Simulation summary

| formula | space group | system | method | remark | ΔE$_{sub}$ [eV] |
|---|---|---|---|---|---|
| Ba5SbP2 | Fmmm | As substituting for P, 1 in 8 | BEEF-vdW | doubtful: it includes the strain energy of another functional's geometry | -0.11 |
| RbK3Au2P2 | Pm | Sr substituting for K (site 2 of 3), 1 in 12 | GGA-PBEsol | doubtful | 0.03 |
| triclinic V$_{9}$Te$_{8}$ | P1, no. 1 | Bi at the vanadium position (site 1 of 9), on 1 of 18 sublattice sites | r²SCAN | doubtful | -1.91 |
| magnesium iridium zinc boride (Mg2Ir5ZnB2) | P4/mbm, #127 | copper on the iridium site (CuIr) (14-fold site), 1 out of 20 | r²SCAN | doubtful | 0.56 |
| L12 PdCu3 | Pm-3m | Ir substituting for Pd, 1 in 8 | r²SCAN | - | 0.90 |
| Pd3CuSe6 | R3 | Fe substituting for Pd (site 1 of 3), 1 in 12 | LDA | doubtful: it includes the strain energy of another functional's geometry | 0.10 |
| cubic TiPdPb | F-43m, no. 216 | Sb at the Pb position, on 1 of 8 sublattice sites | r2SCAN+rVV10 | - | -0.64 |
| famatinite Cu$_{3}$SbS$_{4}$ | - | Zr at the Sb position, on 1 of 4 sublattice sites | r2SCAN+SOC | doubtful: it includes the strain energy of another functional's geometry | -4.03 |
| rhombohedral Ga$_{3}$PSb$_{2}$ | R3, no. 146 | In at the Ga position (site 3 of 4), on 1 of 24 sublattice sites | N12 | doubtful: it includes the strain energy of another functional's geometry | 0.55 |
| FeCo3Ni8 | P-31m | Cu substituting for Ni (next to 3 Fe and 9 Ni), 1 in 24 | GGA-PBEsol | - | 0.22 |
| Ag4CdGe2S7 | Cc | B substituting for Ge (site 2 of 2), 1 in 4 | LDA | doubtful: it includes the strain energy of another functional's geometry | 0.42 |
| alpha′-digallium trisulfide | Cc, no. 9 | Pb at the Ga position (site 2 of 2), on 1 of 12 sublattice sites | PBEsol+D3(BJ) | doubtful: it includes the strain energy of another functional's geometry | 2.23 |
| trigonal Fe$_{6}$Co$_{5}$Pd | P-3m1, no. 164 | Au at the Co position (site 3 of 3), on 1 of 15 sublattice sites | PET-OMat-S (machine-learned potential) | - | 1.08 |
| Ga3AlN4 | R3m | C substituting for N (site 4 of 4), 1 in 16 | r²SCAN | - | 4.51 |
| tetragonal ditantalum silicide | I4/mcm, no. 140 | Pd at the Ta position, on 1 of 16 sublattice sites | r²SCAN | - | 0.84 |
| 1T'-tantalum(IV) telluride | C2/m, no. 12 | I at the Te position (site 2 of 3), on 1 of 18 sublattice sites | LDA | doubtful: it includes the strain energy of another functional's geometry | -0.34 |
| AgAlTe2 | I-42d | Ir substituting for Ag, 1 in 10 | HSE | doubtful: it includes the strain energy of another functional's geometry | 2.34 |
| Cu3Au-type Pd$_{3}$Sn | - | Ir at the Pd position, on 1 of 24 sublattice sites | GAM | - | 1.18 |
| stibnite diantimony trisulfide | Pnma, no. 62 | Cd at the Sb position (3-fold site), on 1 of 16 sublattice sites | rVV10 | - | 0.53 |
| magnesium metasilicate post-perovskite | Cmcm, no. 63 | Cr at the Mg position, on 1 of 12 sublattice sites | r2SCAN+rVV10 | doubtful: it includes the strain energy of another functional's geometry | 3.25 |
| orthorhombic BeSiN2 | Pna21 | Ti substituting for Si, 1 in 8 | GGA-PBEsol | - | 0.71 |
| tetragonal Rh$_{3}$In | I4/mmm, no. 139 | Tl at the In position, on 1 of 8 sublattice sites | r²SCAN | - | 1.28 |
| monoclinic Sc$_{4}$GaAl$_{2}$N$_{7}$ | Cm, no. 8 | Ti at the Sc position (site 3 of 4), on 1 of 12 sublattice sites | GGA-PBEsol | - | 0.40 |
| monoclinic Sn$_{6}$AsTe$_{3}$S$_{2}$ | C2/m, no. 12 | Bi at the Sn position (site 1 of 2), on 1 of 18 sublattice sites | GGA-PBEsol | - | 0.15 |